First-principles data

We ran SevenNet-l3i5 (machine-learned potential) on Ti2WAl3 in R-3m and found that its second-order elastic constant C$_{44}$ is 61.23 GPa, its Poisson's ratio (Voigt–Reuss–Hill average) is 0.272, its longitudinal sound velocity v$_{l}$ (polycrystalline) is 5.475 km s⁻¹, its transverse sound velocity v$_{t}$ of the polycrystalline aggregate is 3.065 km s⁻¹ and its Debye temperature (elastic) is 399.9 K.

We ran HSE06 on NiAs-type AuSn and found that its density of states N(E) averaged over approximately E$_{F}$ ± 0.2 eV is 0.294 states/eV per atom and its Fermi velocity averaged over the Fermi surface is 13.08 10⁵ m/s.

We ran PBEsol on tetragonal LiBaAlSb$_{2}$ in #119 (remark: without LO-TO splitting) and found that its highest-frequency Γ mode without LO–TO splitting is 341 1/cm.

When monoclinic CdMg$_{2}$SO$_{2}$ in #8 is calculated with r2SCAN (remark: doubtful), the mean electronic dielectric constant ε$_{∞}$ is 4.128 and the mean long-wavelength refractive index is 2.032.

When tetragonal BaHgAsH in #129 (-1.5% biaxial strain parallel to (001)) is calculated with PBEsol, the density of states N(E) averaged over approximately E$_{F}$ ± 0.2 eV is 0.104 states/eV per atom, the elastic strain energy is 1.052 meV per atom and the average in-plane stress (tensile positive) is -0.645 GPa.

When cubic ordered PdAl$_{0.75}$Ga$_{0.25}$ in #229 is calculated with PBEsol, the E$_{f}$ is -0.82 eV/atom.

We ran r2SCAN+SOC on hexagonal TiZrWN$_{3}$ in #174 and found that its c-axis resistivity scaling figure of merit (ρ$_{0λ}$) is 18.50 10⁻¹⁶ Ω m².

We ran LDA on Sr2Ir2AlSi in P4mm (-4.5% biaxial strain in the (001) plane) and found that its density of states N(E) averaged over approximately E$_{F}$ ± 0.2 eV is 0.700 states/eV per atom, its elastic strain energy is 55.40 meV per atom and its average in-plane stress (tensile positive) is -7.698 GPa.